compound  space group  system  method  cell volume per atom [Å³ per atom]
Heusler Co₂MnGa  Fm3̄m  -  MACE-MPA-0 (machine-learned potential)  11.8
Cl₃F  Cmc2₁  8 GPa  LDA  16.0
In2Ga2AsP2Sb  P2  -  LDA  24.9
Ag₂PbSnCl₆  R3  -  PBE0  29.1